With optB86b-vdW on r2SCAN geometries, we obtain for Sn solute in nickel monosilicide (NiSi) (Pnma, no. 62) (rich limits from the elemental reference phases or the onset of spontaneous vacancy formation, neglecting secondary compound phases) (remark: not checked against measurements) an equilibrium activation energy for diffusion by the interstitial mechanism, relative to its most stable site (Ni-rich limit) of 5.59 eV and an equilibrium activation energy for diffusion by the interstitial mechanism, relative to its most stable site (Si-rich limit) of 4.61 eV.
Calculations on an extra In atom in hydrogenated amorphous silicon carbonitride (SiCN:H) with 39% H (charge +2, Fermi level at mid-gap, mean over cells' lowest sites) with HSE06 on r2SCAN geometries (remark: not checked against measurements; the glass is a bond-switching model; charge or spin leaves the guest in some cells; the glass settled further in some cells) yield a formation energy with μ_In set to the energy of an isolated In atom of 1.67 eV.
Calculations on the reaction TiCpCl2* → TiCpCl* + Cl* on Si-terminated C54-TiSi2(111) with rev-vdW-DF2 (remark: this method puts whole depositions too far uphill) yield an energy of reaction with all species adsorbed separately of -0.07 eV.
Calculations on the reaction Si-H* + Ru(EtCp)(dmpd) → Si-Ru(EtCp)* + Hdmpd (ligand exchange on a hydrogen-ended surface; dmpd = 2,4-dimethylpentadienyl) on Si(100)-(2×1):H, one H per surface dimer atom (A = 1.18 nm² per surface cell) with r2SCAN+rVV10 yield a ZPE shift of the forward reaction barrier, from the adsorbed state of 0.05 eV, a ΔZPE of the transition state relative to the separated reactants of 0.05 eV, a ZPE contribution to the adsorption energy of the precursor state before reaction of 0.00 eV and a zero-point energy correction to the reaction energy from the separated reactants to the separated products of 0.06 eV.
With transition-state theory on r2SCAN+rVV10, we obtain for a lone Cu adatom on two epitaxial Mo monolayers strained to the in-plane lattice of the underlying Ta(110) (remark: not checked against measurements; the added element's arrangement is assumed) an adatom hop rate per path along the easy diffusion direction at 25 °C of 3.9e+06 s⁻¹, an adatom hop rate per path along the easy diffusion direction at 100 °C of 4.7e+07 s⁻¹, an adatom hop rate per path along the easy diffusion direction at 250 °C of 8.2e+08 s⁻¹ and an adatom hop rate per path along the easy diffusion direction at 400 °C of 4e+09 s⁻¹.
With LAK, we obtain for SnPt5P (P4/mmm, no. 123) (r2SCAN-relaxed structure) (remark: the lattice has imaginary phonons at 295 K in one or more functionals) an areal ballistic conductance for transport normal to the (001) plane of 0.523 ×10¹⁵ S/m², an areal ballistic conductance for transport normal to the (100) plane of 0.375 ×10¹⁵ S/m², an areal ballistic conductance for transport normal to the (110) plane of 0.415 ×10¹⁵ S/m², an areal ballistic conductance for transport normal to the (101) plane of 0.442 ×10¹⁵ S/m² and an areal ballistic conductance for transport normal to the (111) plane of 0.438 ×10¹⁵ S/m².
Calculations on bis(ethylcyclopentadienyl)ruthenium adsorbed on a full inhibitor layer of (diethylamino)trimethylsilane (bound by SiMe3(NEt2) + H* → SiC3H9* + C4H11N; 2.8 per nm²), less one molecule per cell, on non-crystalline SiO2 with 4.1 surface OH groups per square nanometer (A = 1.45 nm² per cell) with rev-vdW-DF2//r2SCAN+rVV10 (remark: not checked against measurements; one patch of a glass that a learned potential made; the slab has a lower form) yield an energy of molecular adsorption, with negative values meaning bound of -0.75 eV.
With GGA-PBEsol, we obtain for wurtzite Ga0.75Sc0.25N with Al on 33.3% of the cation sites (stress-free, one quasi-random Ga20Al16Sc12N48 cell) (remark: the same calculation in r2SCAN+rVV10 missed its lab check) an optical dielectric constant normal to the c-axis of 5.71 and an ε∞ (E ∥ c) of 5.94.
Calculations on the coincidence interface of Mo(001) with TiN(001) (coincidence-site match of 8:9 surface cells, θ = 45°, TiN strain -0.7%, -0.7%) with r²SCAN (remark: an idealized interface; a lower structure may exist) yield a d_min(Mo-N) across the interface of 2.03 Å and a d_min(Mo-Ti) across the interface of 2.56 Å.
Calculations on a single gas-phase pair of neutral Mn and Zn atoms (lowest state found, E(AB) − E(A) − E(B)) with scalar-relativistic ωB97M-V (remark: not checked against measurements) yield an interatomic potential at 1.2 Å of 38.61 eV, an interatomic potential at 1.3 Å of 26.18 eV, an interatomic potential at 1.4 Å of 17.72 eV, an interatomic potential at 1.5 Å of 12.31 eV, an interatomic potential at 1.6 Å of 8.607 eV and an interatomic potential at 1.8 Å of 4.430 eV.
With scalar-relativistic CCSD(T), we obtain for an isolated pair of neutral Ru and Cd atoms (lowest electronic state found, classical scattering by the repulsive part of the potential, by centre-of-mass energy) (remark: not checked against measurements) a σm at 100 eV of 5.11 Å², a σm at 300 eV of 3.24 Å², a σm at 1000 eV of 1.85 Å² and a σm at 3000 eV of 1.02 Å².
With rev-vdW-DF2, we obtain for W substituting for one Si atom at a depth of 4.5 Å in Mo/Si-terminated tetragonal MoSi2(110) (remark: this method missed its lab check on pure metals) a formation energy of substitutional W on the Si site (referenced to the elemental solids) of 3.18 eV.